formula; symmetry; method; theoretical minimum vertical gap between the valence and conduction bands [eV]
Gd2Mn2O7; Ima2; HSE; 3.12
K3InO3; C2/m; r²SCAN; 2.56